clean Mo(110) compared with amorphous SiO$_{2}$ with an OH density of 4.1 nm⁻², initial uptake of trimethylgallium after the inhibitor aniline (100 Pa; a full layer wherever it stays), precursor gas at 10 Pa; transition-state theory on rev-vdW-DF2//r²SCAN+rVV10 (no better than guessing on published processes) (remark: this method missed its lab check on sticking probabilities; first steps on ideal surfaces, not a film's selectivity; one patch of a glass that a learned potential made; the slab has a lower form; this approach missed its lab check on selectivity); log10 of the uptake selectivity for Mo(110) over SiO$_{2}$ (ratio of rates) at 150 °C: -15.1; log10 of the uptake selectivity for Mo(110) over SiO$_{2}$ (ratio of rates) at 250 °C: -12.2; log10 of the uptake selectivity for Mo(110) over SiO$_{2}$ (ratio of rates) at 350 °C: -10.3